orthorhombic Ca2Ag5Zn5 (Pmmm), neutral Ca monovacancy (next to 10 Ag and 8 Zn), 24-atom cell, from the pure elements by DFT (r2SCAN) → E_f 2.59 eV
rhombohedral MgSc2Se (11-20) (R-3m), 3.6 Å film by hybrid DFT (HSE06) (remark: doubtful: it includes the strain energy of another functional's geometry) → surface energy σ 1.02 J m-2
tetragonal TaFePt2 (100) (I4/mmm), 5.7 Å film by v2-sregTM → theoretical VBM–CBM gap 0.00 eV
β-OsP4 by DFT (r2SCAN) → lattice parameter a 4.735 angstrom, unit-cell parameter b 7.175 angstrom, cell parameter along the c axis 7.568 angstrom